{"compound": "polar orthorhombic zirconium(IV) oxide", "system": "+1.5% uniaxial strain parallel to [010]", "method": "PET-MAD-S 1.6 (machine-learned potential)", "energy relative to the unstrained cell [meV/atom]": 2.649, "uniaxial stress, positive in tension [GPa]": 4.896}
{"compound": "SnSiC2", "space_group": "P63mc", "system": "+0.75% uniaxial strain along [11-20]", "method": "SevenNet-l3i5 (machine-learned potential)", "energy relative to the unstrained cell [meV/atom]": 0.527, "uniaxial stress, positive in tension [GPa]": 1.695}
{"compound": "Y3LuO6", "space_group": "#146", "system": "(0001) biaxial strain, ε = +1.2%", "method": "SevenNet-0 (machine-learned potential)", "energy relative to the unstrained cell [meV/atom]": 3.625, "mean in-plane stress, positive in tension [GPa]": 3.323}
{"compound": "Al5P4As", "space_group": "I-4", "system": "+2.4% uniaxial strain along [001], other dimensions held", "method": "GFN1-xTB (tight binding)", "energy relative to the unstrained cell [meV/atom]": 3.851, "uniaxial stress, positive in tension [GPa]": 2.338}
{"compound": "beta-cristobalite silicon(IV) oxide", "space_group": "#122", "system": "(001)-plane biaxial strain: +1.5%, cell clamped out of plane", "method": "SevenNet-0+D3(BJ) (machine-learned potential)", "energy relative to the unstrained cell [meV/atom]": 0.840, "mean in-plane stress, positive in tension [GPa]": 0.614}
{"compound": "InGa3O6", "space_group": "R3", "system": "-1.2% biaxial strain in the (0001) plane", "method": "PET-OMat-S (machine-learned potential)", "energy relative to the unstrained cell [meV/atom]": 3.859, "mean in-plane stress, positive in tension [GPa]": -4.810}
{"compound": "ScGaO3", "space_group": "#161", "system": "(0001) biaxial strain, ε = +2%", "method": "GGA-PBEsol", "energy relative to the unstrained cell [meV/atom]": 9.981, "mean in-plane stress, positive in tension [GPa]": 7.431}
{"compound": "Be2Mn", "space_group": "#194", "system": "(0001) biaxial strain, ε = +0.8%", "method": "PET-MAD-S 1.6 (machine-learned potential)", "energy relative to the unstrained cell [meV/atom]": 1.267, "mean in-plane stress, positive in tension [GPa]": 3.117}